Calculated properties

[one-shot HSE06 on r2SCAN+rVV10 orbitals and geometries] polar o-phase (Pca21) HfO₂ (111) film with 3 layers of metal ions and vacuum on both sides, uncapped clean surfaces, c-axis polar (remark: not checked against measurements; the k-mesh can miss a band edge): ionisation energy E_I on the P+ side = 6.80 eV, ionisation potential at the negatively polarised face = 7.99 eV, electron affinity χ of the positively poled surface = 1.79 eV, electron affinity (negative polarization face) = 2.98 eV, calculated VBM–CBM gap (counting any surface states) = 5.01 eV
[one-shot HSE06 on r2SCAN+rVV10 orbitals and geometries] freestanding (011)-oriented monoclinic ZrO₂ (P21/c) thin film with a thickness of 6 cation layers, clean slab (remark: not checked against measurements; the k-mesh can miss a band edge): ionisation energy I (mean of top and bottom faces) = 7.04 eV, electron affinity averaged over both surfaces = 1.66 eV, calculated VBM–CBM gap (counting any surface states) = 5.38 eV
[one-shot HSE06 on r2SCAN+rVV10 orbitals and geometries] freestanding (001)-oriented monoclinic HfO₂ (P21/c) thin film with a thickness of 6 cation layers, 2×1 cell, bare, doped with 2 Gd for Hf and 1 O vacancy per 53 Å² cell, dopants in the middle layers (remark: not checked against measurements; the doped film is only metastable; the k-mesh can miss a band edge; 4f levels left out): ionization potential (IP) at the face with the higher vacuum level = 8.19 eV, ionisation energy I measured to the lower of the slab's two vacuum levels = 7.66 eV, electron affinity (EA) at the higher-vacuum-level face = 3.37 eV, EA (lower-vacuum-level face) = 2.85 eV, calculated VBM–CBM gap (counting any surface states) = 4.82 eV
[r2SCAN+rVV10] polar o-phase (Pca21) Hf₀.₅Zr₀.₅O₂ (111) film with 5 layers of metal ions and vacuum on both sides, polar axis: c, ordering: alternate Hf and Zr planes, adsorbates per 45 Å²: 2 OH⁻ on positive face, 2 H⁺ on negative face (remark: the same calculation in HSE06 missed its lab check; it may have no barrier to the lower form; sensitive to the arrangement of H; only metastable; the k-mesh can miss a band edge): ionisation energy from the bulk band edge (polarisation's positive face) = 5.76 eV, bulk-referenced ionization potential of the negatively polarized surface = 5.48 eV
[one-shot HSE06 on r2SCAN+rVV10 orbitals and geometries] a free-standing (101) film of 6 cation layers cut from rutile (P42/mnm) TiO2, 2×1 cell, with 2 × (O replaced by 2 F) on each face per 50 Å² cell (remark: not checked against measurements; the k-mesh can miss a band edge): ionisation energy I (mean of top and bottom faces) = 8.96 eV
[r2SCAN+rVV10] a free-standing (110) film of 8 cation layers cut from zinc blende (F-43m) GaN, indexed on a 4.5 × 4.5 × 4.5 Å cell, bare (remark: not checked against measurements; the k-mesh can miss a band edge): ionisation energy I (mean of top and bottom faces) = 6.01 eV, electron affinity averaged over both surfaces = 4.09 eV, calculated VBM–CBM gap (counting any surface states) = 1.93 eV
[HSE06 on r2SCAN+rVV10 geometries] free-standing α-Ga₂O₃(112̄0) slab (corundum, R3̄c) with 2 cation layers, 5.0 x 5.0 x 13.4 Å reference cell for hkl, uncovered surfaces (remark: not checked against measurements; it may have no barrier to the lower form; only metastable; the k-mesh can miss a band edge): ionisation energy I (mean of top and bottom faces) = 7.97 eV, electron affinity averaged over both surfaces = 4.79 eV, calculated VBM–CBM gap (counting any surface states) = 3.18 eV
[one-shot HSE06 on r2SCAN+rVV10 orbitals and geometries] wurtzite AlN (112̄0) slab model (space group P63mc, 10 cation layers, no substrate), clean slab (remark: not checked against measurements; the k-mesh can miss a band edge): ionisation energy I (mean of top and bottom faces) = 6.70 eV, electron affinity averaged over both surfaces = 2.25 eV, calculated VBM–CBM gap (counting any surface states) = 4.45 eV
[r2SCAN+rVV10] a free-standing (101) film of 6 cation layers cut from rutile (P42/mnm) SnO2, with 1 HF taken up on each face per 27 Å² cell (remark: not checked against measurements; sensitive to the arrangement of H; the k-mesh can miss a band edge): ionisation energy I (mean of top and bottom faces) = 8.39 eV, electron affinity averaged over both surfaces = 6.49 eV, calculated VBM–CBM gap (counting any surface states) = 1.90 eV